Calculated properties

Q: What does MS-PBEl give for hexagonal SrAg3Al2 (space group P6/mmm)?
A: The atomic volume is 20.8 Å³/atom.

Q: What does DFT-r2SCAN give for orthorhombic CsAgZnSe2 (space group Cmme)?
A: The atomic volume is 29.4 Å³/atom.